Simulation summary

Crystal	Space group	Case	Theory	Remark	Result
amorphous Ga-Zn oxide (Ga:Zn = 5:1)	-	O atom (bonded to 3 Ga at 1.80 to 2.13 Å), defect-free, quenched sample 8	DFT (r2SCAN)	such values missed their lab check; a learned potential made the glass	quadrupole coupling C_Q of ¹⁷O 5.39 MHz; field-gradient asymmetry η 0.71
thermal ALD process for MoSi2 with a MoF5 dose, then a SiH3CH3 dose, on Mo/Si-terminated tetragonal MoSi2(110)	-	doses: 10 Pa for 2 s then 100 Pa for 10 s, with 5 s purges	a mean-field microkinetic model on r2SCAN+rVV10//rev-vdW-DF2 (worse than guessing on published processes)	this model missed its lab check; growth from the precursor alone may be false; saturation is unsure, as dense layers rebuild the surface; no growth of MoSi2, with solid C favoured; that may be false, as this functional puts deposition too far uphill	net Mo growth per cycle (100 °C) 0.00 atoms/nm²; net Si growth per cycle (100 °C) 0.00 atoms/nm²
amorphous gallium zinc oxide with an atomic Ga:Zn ratio of 1:1	-	O atom (bonded to 3 Ga at 1.86 to 1.89 Å), pristine structure from quench run 6	HSE06 on r2SCAN geometries	such values missed their lab check; a learned potential made the glass	quadrupole coupling C_Q of ¹⁷O 6.20 MHz
silver (100) surface, bare before adsorption, with 3.0 × 10¹⁴ O atoms/cm² adsorbed	-	cell area 1.33 nm²	r2SCAN+rVV10	from a provisional projection	mean O-Ag ICOHP (added O bonded to 4 Ag) -1.38 eV; mean O-Ag bond order ICOBI (added O bonded to 4 Ag) 0.21
metathesis reaction SnCl2 + Ga(CH3)3 → Sn(CH3)Cl + Ga(CH3)2Cl in the gas phase	-	-	PW6B95-D3(BJ)//ωB97X-D3(BJ)	not checked against measurements	reaction enthalpy at 298 K 8.3 kJ/mol
monoclinic HfO2	P21/c	Sn on Hf's site next to W on Hf's site, charge -2, spin 1, about C1 symmetry, nucleus: O with 3 Hf at 2.08 to 2.35 Å and 1 W at 2.21 Å, 2.21 Å from the atom with the most spin	DD-PBE0 on HSE06 geometries	-	isotropic ¹⁷O hyperfine coupling a -0.53 MHz; axial ¹⁷O hyperfine coupling b (A∥ = a + 2b) -2.26 MHz; quadrupole coupling eQVzz/h of ¹⁷O -1.84 MHz; net spin on the atom (in its Voronoi cell) 0.046 electrons
amorphous Ga-Zn oxide (Ga:Zn = 2:1)	-	O atom (bonded to 3 Ga; 2.87 Å from the defect) at an O vacancy (charge 0; the missing O was bonded to 2 Ga and 1 Zn; nearest metals Ga at 1.2 Å, Ga at 1.5 Å, Zn at 2.7 Å, Ga at 3.5 Å and Zn at 3.6 Å)	DFT (r2SCAN)	not checked against measurements; a learned potential made the glass; includes a lasting rearrangement of the glass; with the core hole its sign may differ	initial-state O 1s binding-energy shift (relative to its element's mean in the defect-free film) 0.32 eV; initial-state O 1s binding-energy shift (relative to the same atom without the defect) -0.25 eV
monoclinic O2Zr	-	substitutional silicon impurity at the zirconium site next to an oxygen self-interstitial, charge +1, spin 1/2, about C1 symmetry, nucleus: Zr with 7 O at 2.06 to 2.25 Å, 3.01 Å from the atom with the most spin	r2SCAN on HSE06 geometries	the isotropic part is numerically unsure by about 3 MHz; the isotropic part lacks core polarization; in a test radical the isotropic part was over 25% off the all-electron value	isotropic ⁹¹Zr hyperfine coupling a -5.88 MHz
NV2	P-31m, trigonal	Cd impurity, rich limits from the elemental reference phases or the onset of spontaneous vacancy formation, neglecting secondary compound phases	PBEsol on r2SCAN geometries	not checked against measurements	equilibrium activation energy of diffusion as an interstitial, from its most stable site (V-rich) 4.90 eV; equilibrium activation energy of diffusion as an interstitial, from its most stable site (N-rich) 6.58 eV
AlAs4In3	P-43m, cubic	substitutional silver impurity at the aluminum site, ordered alloy, elemental reference states for all atomic chemical potentials	r2SCAN+rVV10 with HSE06 band edges	not checked against measurements	formation energy with Fermi level in mid gap 2.92 eV; most stable charge with Fermi level in mid gap -1 e
AlN(0001) with 3/4 ML F, relative to top-layer Al	-	etch step *AlF + HF(g) → *AlF-F + H (on 1 N) (HF splitting its H-F bond), at a site with one Al that starts bonded to F at 1.67, N at 1.91, N at 1.93 and N at 1.93 Å, 1.00 nm² cell	r2SCAN+rVV10	not checked against measurements; the polar slab has an unscreened field	adsorption energy before reaction (negative if bound) -1.56 eV; reaction energy (from the separated reactants to the product) -1.14 eV
O-vacancy defect near the interface of an amorphous La2O3 film on amorphous HfO2	-	at a depth of 3.2 Å in amorphous HfO2 from interface 2, 3-fold coordinated by Hf, EF = E_VBM of a-La2O3, relative to molecular O2	DFT (r2SCAN)	one site in one model; not converged with the cell's size; a lower structure may be missing; not checked against measurements	formation energy (charge +2) 0.96 eV